First-principles data

| compound | space group | theory | calculated smallest direct band-gap energy E_g,dir [eV] |
|---|---|---|---|
| GdBiCr2O8 | I-4m2, #119 | HSE06 | 1.19 |
| La3AlO6 | R-3, #148 | r2SCAN | 4.34 |